First-principles data

Within r2SCAN+U, NiB$_{4}$O$_{7}$ (Ama2) is found to have a thermal-conductivity-weighted median phonon mean free path Λ$_{50}$ at 300 K (Boltzmann transport, r2SCAN with Hubbard U) of 112.9 nm and a four-phonon contribution to the total scattering rate of heat-carrying phonons at 300 K (BTE, r2SCAN+U) of 4.0 %.
Within r2SCAN+U, FeSbO$_{4}$ (ferric antimonate) (P2$_{1}$/c) is found to have a thermal-conductivity-weighted median phonon mean free path Λ$_{50}$ at 300 K (Boltzmann transport, r2SCAN with Hubbard U) of 55.1 nm and a four-phonon contribution to the total scattering rate of heat-carrying phonons at 300 K (BTE, r2SCAN+U) of 3.6 %.